When the aqueous species Pd(OH)₆²⁻ (singlet with an octahedral ligand arrangement) is calculated with ωB97M-V/SMD//B3LYP-D4 with 12 explicit outer waters, the average summed intrinsic atomic orbital charge of the outer-sphere waters is -0.83 e.

When a molecule of C₃H₇NO₂S in an aqueous environment (singlet, protonated at amine N and thiol S; ligand, in any protonation state: L-cysteinate) is calculated with ωB97M-V/SMD//B3LYP-D4 with 12 explicit outer waters, the average summed intrinsic atomic orbital charge of the outer-sphere waters is -0.15 e.

When the aqueous C₇H₅O₂⁻ ion (singlet; ligand, in any protonation state: benzoate) is calculated with ωB97M-V/SMD//B3LYP-D4 with 12 explicit outer waters, the average summed intrinsic atomic orbital charge of the outer-sphere waters is -0.30 e.

We ran ωB97M-V/SMD//B3LYP-D4 with 12 explicit outer waters on a molecule of H₄P₂O₇ in an aqueous environment (singlet, closed by a hydrogen bond from an acidic OH to another of its oxygens, protonated at phosphoryl O ×4; ligand, in any protonation state: pyrophosphate) (remark: a species often fell apart among outer waters) and found that its average summed intrinsic atomic orbital charge of the outer-sphere waters is 0.35 e.

We ran ωB97M-V/SMD//B3LYP-D4 with 12 explicit outer waters on aqueous C10H17N2O8⁺ (singlet, protonated at amine N ×2 and carboxyl O ×3; ligand, in any protonation state: ethylenediaminetetraacetate) and found that its average summed intrinsic atomic orbital charge of the outer-sphere waters is 0.13 e.

When [Ru(H₂O)₆]2+ (solvent: water) (singlet with an octahedral ligand arrangement) is calculated with ωB97M-V/SMD//B3LYP-D4 with 12 explicit outer waters (remark: a structure keeps a stray imaginary mode), the average summed intrinsic atomic orbital charge of the outer-sphere waters is 0.61 e.

When the neutral complex [La(OH)₃(H₂O)₅] in water (triangular dodecahedral, 2S+1 = 1) is calculated with ωB97M-V/SMD//B3LYP-D4 with 12 explicit outer waters, the average summed intrinsic atomic orbital charge of the outer-sphere waters is -0.21 e.

When aqueous [TaO(OH)4(H2O)]⁻ (octahedral, singlet) is calculated with ωB97M-V/SMD//B3LYP-D4 with 12 explicit outer waters, the average summed intrinsic atomic orbital charge of the outer-sphere waters is -0.28 e.

When [Ru(OH)(H₂O)₅]+ in aqueous media (singlet with an octahedral ligand arrangement) is calculated with ωB97M-V/SMD//B3LYP-D4 with 12 explicit outer waters, the average summed intrinsic atomic orbital charge of the outer-sphere waters is 0.22 e.

We ran ωB97M-V/SMD//B3LYP-D4 with 12 explicit outer waters on C₈H₄O₄²⁻ in water (singlet; ligand, in any protonation state: phthalate) and found that its average summed intrinsic atomic orbital charge of the outer-sphere waters is -0.59 e.

We ran ωB97M-V/SMD//B3LYP-D4 with 12 explicit outer waters on aqueous [Pd(OH)3(H2O)]⁻ (square planar, singlet) and found that its average summed intrinsic atomic orbital charge of the outer-sphere waters is -0.43 e.

We ran ωB97M-V/SMD//B3LYP-D4 with 12 explicit outer waters on the aqueous species Zn(OH)₄²⁻ (singlet, tetrahedral structure) and found that its average summed intrinsic atomic orbital charge of the outer-sphere waters is -0.85 e.

We ran ωB97M-V/SMD//B3LYP-D4 with 12 explicit outer waters on the aqueous CN⁻ ion (singlet; ligand, in any protonation state: cyanide) and found that its average summed intrinsic atomic orbital charge of the outer-sphere waters is -0.23 e.

When a molecule of HNO₂ in an aqueous environment (singlet, protonated at O; ligand, in any protonation state: nitrite) is calculated with ωB97M-V/SMD//B3LYP-D4 with 12 explicit outer waters, the average summed intrinsic atomic orbital charge of the outer-sphere waters is 0.12 e.

When a molecule of C₆H₁₃NO₄ in an aqueous environment (singlet, protonated at alcohol O ×2 and amine N; ligand, in any protonation state: bicinate) is calculated with ωB97M-V/SMD//B3LYP-D4 with 12 explicit outer waters, the average summed intrinsic atomic orbital charge of the outer-sphere waters is -0.22 e.

When N₂H₅⁺(aq) (singlet, protonated at amine N; ligand, in any protonation state: hydrazine) is calculated with ωB97M-V/SMD//B3LYP-D4 with 12 explicit outer waters, the average summed intrinsic atomic orbital charge of the outer-sphere waters is 0.14 e.